An In-on-Al substitution (14-fold site) in Al₃Fe₄Si [P4/mmm, no. 123] (1-in-12 replacement) was studied in TM (remark: doubtful: it includes the strain energy of another functional's geometry), where its energy of substitution equals 1.94 eV. Within PBEsol, a neutral As-on-Mn antisite in LiMnAs [P4/nmm] (24-atom cell, from the pure elements) is found to have a formation enthalpy of 1.66 eV. Within N12-SX, an isolated sheet of MgSb₂F₈ [C2/m, no. 12] (1-layer slab) is found to have an IP of 7.55 eV. MgHf2Zr2N5 [Cm] was studied in r²SCAN, where its ΔHf equals -1.91 eV/atom. Within r²SCAN+D3(BJ), As substituting for Se (site 5 of 6) in TaW3S2Se6 [Pm] (1 in 12) is found to have a cell parameter a of 5.734 angstrom, a cell parameter along the b axis of 3.311 angstrom, a cell length c of 12.69 angstrom, an avg. dopant–NN distance (3 neighbors) of 2.546 angstrom and a relative change in mean atomic volume of -0.418 %. Within HSE06, Y₃Te₂S₂ [C2/m, no. 12] (remark: doubtful: it includes the strain energy of another functional's geometry) is found to have a ΔHf of -1.99 eV/atom. In substituting for Ag in Ag [Fm-3m] (1 in 27) was studied in vdW-DF3-opt1 (remark: doubtful: it includes the strain energy of another functional's geometry), where its energy of substitution equals -0.15 eV. Within PBEsol, the (101) surface of UCuSb2 [P4/nmm] (11.7 Å film) is found to have a near-Fermi-level density of states (DOS, window half-width ≈ 0.2 eV) of 2.000 states/eV per atom, a spin polarization near EF of 82.39 % and a maximum atom-resolved spin moment of 2.213 μ_B. The (100) surface plane of GaAu₅Ba₂ [I4mm, no. 107] (t_film = 9.8 Å) was studied in MACE-MPA-0 (machine-learned potential), where its E_surf equals 0.56 J/m2. The (100) surface plane of Sc₄GeS₃ [I4/mmm, no. 139] (t_film = 13.1 Å) was studied in r²SCAN, where its vacuum work function equals 3.16 eV. Within PBEsol, Ta4Rh5In [P4/mmm] is found to have a B0 of 237 GPa. Within HSE06, Y2CoMnO6 [P21/c] is found to have a magnetic moment of 0.60 μ_B/atom. A Hf-on-Ca substitution in SnIn₈Ca₂ [Cmmm, no. 65] (1-in-6 replacement) was studied in r²SCAN, where its energy of substitution equals 1.24 eV. Within HSE06, the (112̄0) surface plane of TiW₂SiC₄ [P3m1, no. 156] (t_film = 8.0 Å) (remark: doubtful: it includes the strain energy of another functional's geometry) is found to have an E_surf of 1.89 J/m2. The (0001) surface of RhPd [P-3m1] (8.9 Å film) was studied in r²SCAN, where its near-Fermi-level density of states (DOS, window half-width ≈ 0.2 eV) equals 1.621 states/eV per atom. ScGa2AlO6 [C2/c] was studied in SevenNet-l3i5+D3(BJ) (machine-learned potential), where its modulus of rigidity (Hill average) equals 75.53 GPa, its VRH-averaged elastic modulus E equals 197.1 GPa and its Poisson's ratio from the Hill-averaged bulk and shear moduli equals 0.305. The (001) surface plane of orthorhombic potassium cyanide [Pmmn, no. 59] (t_film = 15.8 Å) was studied in LDA, where its E_surf equals 0.46 J/m2. A neutral Se-site vacancy (4-fold site) in a sheet of AgBSe₂ (supercell size: 32 atoms, reference: pure elements) was studied in r²SCAN (remark: doubtful: it includes the strain energy of another functional's geometry), where its formation enthalpy equals 2.08 eV. An In-on-Mg substitution in AlAu₄Sc₂Mg [R3̄m, no. 166] (1-in-4 replacement) was studied in HSE06, where its near-Fermi-level density of states (DOS, window half-width ≈ 0.4 eV) equals 0.371 states/eV per atom. Within r²SCAN, a neutral Al-on-Ga antisite (9-fold site) in Sc4Ga5Al [P4/m] (30-atom cell) is found to have an average outward displacement of the defect's nearest neighbors of 0.013 angstrom and a maximum host-atom displacement of 0.028 angstrom. Se substituting for P in CdSnPAs [P1] (1 in 10) was studied in r²SCAN+SOC (remark: doubtful: it includes the strain energy of another functional's geometry), where its energy of substitution equals 0.03 eV. A Na-on-Cr substitution in cubic Laves phase Cr₂Ti (1-in-16 replacement) was studied in PBEsol, where its near-Fermi-level density of states (DOS, window half-width ≈ 0.4 eV) equals 0.946 states/eV per atom. Within MS-PBEl, Pd₂Pt₇ [P3̄1m, no. 162] is found to have a near-Fermi-level density of states (DOS, window half-width ≈ 0.2 eV) of 1.809 states/eV per atom. Within r²SCAN, a neutral Si-on-C antisite (next to 1 Si and 3 Ti) in TiSi2C3 [P3m1] (54-atom cell) is found to have an average outward displacement of the defect's nearest neighbors of 0.328 angstrom and a maximum host-atom displacement of 0.355 angstrom.